Calculated properties

aqueous oxidation of the Ge-Ge bond of GeH2(GeH3)-GeH3 (a cluster model of germanium) by H2O2 with HF, 3 further explicit waters, etchant at 1 mol/L, its parts already together, one-step oxidation by ωB97M-V/SMD//B3LYP-D4 (remark: this method missed its lab check; B3LYP-D4 and ωB97M-V disagree, so the saddle may be misplaced; probably too high, as this functional overestimates saddles with a long O-O bond; ωB97M-V's barriers for Ge and SiGe are far above those from measured etch rates) → gas-phase electronic energy term in the Gibbs free energy barrier ΔG‡ at 25 °C 120.7 kJ/mol, solvation contribution to the Gibbs free energy of activation (implicit solvent, 25 °C) 4.8 kJ/mol, zero-point energy contribution to the Gibbs free energy of activation at 25 °C -6.0 kJ/mol, thermal enthalpy contribution to ΔG‡ at 25 °C 1.8 kJ/mol, −TΔS‡ at 25 °C 49.5 kJ/mol
interstitial B at the Σ11 (113)[1-10] symmetric tilt grain boundary in fluorite CoSi2, 2.13 solute atoms per nm² by PBEsol + Landauer transport (remark: the same calculation in r2SCAN missed its lab check on pure metals' clean boundaries; may not be converged) → increase in resistance-area product over the clean boundary 0.8 fΩ m², specific resistance 2.68 fΩ m², mean probability of electron backscattering at the interface 68.4 %, ballistic Landauer conductance per unit area 0.2557 ×10¹⁵ S/m²
bare Mo(110), C atom (bonded to H and 2 C, and to Mo of the surface; C-C 1.44 to 1.46 Å, C-surface Mo 2.20 Å; one of 3 alike) of intact adsorbed PhSH, coverage 0.89 per nm² by r2SCAN on r2SCAN+rVV10 geometries (remark: at best metastable, as a reacted form is lower) → atoms-in-molecules (AIM) charge on C in the ground state -0.19 e, Bader charge on C in the core-hole state, including the charge of the hole -1.25 e, Bader electrons gained by the adsorbate upon core-hole creation (overestimates the charge transfer) 0.86, initial-state C 1s CLS range over like atoms (max − min) 0.47 eV
a-Al2O3/a-InGaZnO4 interface with a nearby oxygen vacancy, 5.1 Å into the amorphous Al2O3 from interface 2, at a site bonded to 3 Al by hybrid DFT (HSE06) (remark: one site in one model; one charge is only metastable; this method missed its lab check) → (+1/0) charge transition level above the VBM of amorphous InGaZnO4 3.10 eV, E_C − E_t (+1/0, a-InGaZnO4) -0.48 eV, (+1/0) charge transition level above the VBM of amorphous Al2O3 2.79 eV, E_C − E_t (+1/0, a-Al2O3) 2.65 eV